crystal; symmetry; system; functional; remark; result
In₂MoWAs₂; No. 12; (100) facet, film 9.3 angstroms in thickness; optB86b-vdW; -; D(E) averaged from about 0.2 eV below to about 0.2 eV above E_F 0.750 states/eV per atom
Pt; Fm-3m; (001) surface, 5.9 Å film; DFT-PBEsol; -; D(E) averaged from about 0.2 eV below to about 0.2 eV above E_F 1.813 states/eV per atom
AlNiReLu; No. 216; -; DFT-PBEsol; -; "D(E) averaged from about 0.2 eV below to about 0.2 eV above E_F 0.803 states/eV per atom; mean carrier speed at the Fermi energy 3.963 10⁵ m/s"
gamma-CuTi; No. 129; (100) facet, film 6.2 angstroms in thickness; RPBE; -; D(E) averaged from about 0.2 eV below to about 0.2 eV above E_F 1.150 states/eV per atom
AuCuSn2; P-3m1; (11-20) surface, 4.2 Å film; DFT-PBE; -; D(E) averaged from about 0.2 eV below to about 0.2 eV above E_F 0.558 states/eV per atom
β-AlNi; -; (110) facet, film 12.3 angstroms in thickness; DFT-PBE; -; D(E) averaged from about 0.2 eV below to about 0.2 eV above E_F 0.495 states/eV per atom
NiTiSi₂; -; thin film exposing the (100) face, roughly 8 angstroms thick, using the ordered phase's crystallographic axes, outermost titanium atoms replaced by niobium; DFT-PBE; -; D(E) averaged from about 0.2 eV below to about 0.2 eV above E_F 0.525 states/eV per atom
L11 CuPt; -; -; WC; -; "D(E) averaged from about 0.2 eV below to about 0.2 eV above E_F 0.435 states/eV per atom; mean carrier speed at the Fermi energy 7.261 10⁵ m/s"
Mg; No. 166; (0001) facet, film 20.8 angstroms in thickness; DFT-PBEsol; -; D(E) averaged from about 0.2 eV below to about 0.2 eV above E_F 0.423 states/eV per atom
Sn; -; thin film exposing the (001) face, t ≈ 9 Å, outermost Sn atoms replaced with Si; WC; -; D(E) averaged from about 0.2 eV below to about 0.2 eV above E_F 0.476 states/eV per atom
TiN; -; (001) facet, film 6.3 angstroms in thickness; DFT-PBE; -; D(E) averaged from about 0.2 eV below to about 0.2 eV above E_F 0.404 states/eV per atom
Mo₂WNb₂; No. 42; -; DFT-PBEsol; -; D(E) averaged from about 0.2 eV below to about 0.2 eV above E_F 0.561 states/eV per atom
NbSe₂; No. 194; 2D sheet, layer number N = 1; DFT-PBE; -; D(E) averaged from about 0.2 eV below to about 0.2 eV above E_F 0.877 states/eV per atom
Ba2N; R-3m; (10-11) surface, 10.1 Å film; DFT (r2SCAN); -; D(E) averaged from about 0.2 eV below to about 0.2 eV above E_F 0.459 states/eV per atom
Bi₂Li; No. 63; (010) facet, film 22.9 angstroms in thickness; DFT-PBEsol; -; D(E) averaged from about 0.2 eV below to about 0.2 eV above E_F 0.366 states/eV per atom
VTiO₄; No. 113; (100) facet, film 9.1 angstroms in thickness; DFT-PBEsol; doubtful; "D(E) averaged from about 0.2 eV below to about 0.2 eV above E_F 0.228 states/eV per atom; spin polarization near the Fermi level 97.35 %"
L11 CuNi; No. 166; (101̄0) facet, film 3.6 angstroms in thickness; DFT-PBEsol; -; D(E) averaged from about 0.2 eV below to about 0.2 eV above E_F 1.469 states/eV per atom
L10 CuAu; -; (110) facet, film 12.1 angstroms in thickness; RPBE; doubtful; D(E) averaged from about 0.2 eV below to about 0.2 eV above E_F 0.241 states/eV per atom
NiCo₂Fe; No. 123; (110) facet, film 6.9 angstroms in thickness; DFT (LDA); -; "D(E) averaged from about 0.2 eV below to about 0.2 eV above E_F 1.317 states/eV per atom; spin polarization near the Fermi level -62.71 %; maximum spin magnetic moment on a single atom 2.918 μ_B"
LaRh2As2; P4/nmm; (100) surface, 4.3 Å film; DFT (r2SCAN); -; D(E) averaged from about 0.2 eV below to about 0.2 eV above E_F 0.826 states/eV per atom
orthorhombic SnAg₃; -; -; AM05; -; D(E) averaged from about 0.2 eV below to about 0.2 eV above E_F 0.249 states/eV per atom
Al₃Ru₂; No. 139; (001) facet, film 7.1 angstroms in thickness; BLYP; doubtful; D(E) averaged from about 0.2 eV below to about 0.2 eV above E_F 0.231 states/eV per atom
TiTaAl2; Pmmm; (110) surface, 9.3 Å film; DFT (r2SCAN); -; D(E) averaged from about 0.2 eV below to about 0.2 eV above E_F 0.798 states/eV per atom
Sn₃Ge₂; No. 127; (100) facet, film 12.0 angstroms in thickness; DFT (r2SCAN); -; D(E) averaged from about 0.2 eV below to about 0.2 eV above E_F 0.380 states/eV per atom